Mg(pyz)2(NbOF₅) under +0.65% strain by r2SCAN-D4 => E_b(CO₂) 49.0 kJ mol⁻¹, E_b(C₂H₂) 51.0 kJ mol⁻¹, binding energy of xenon 29.6 kJ mol⁻¹
Mg(pyz)2(NbOF₅) under +0.9% strain by r2SCAN-D4 => E_b(CO₂) 48.4 kJ mol⁻¹, E_b(C₂H₂) 50.7 kJ mol⁻¹, binding energy of xenon 29.7 kJ mol⁻¹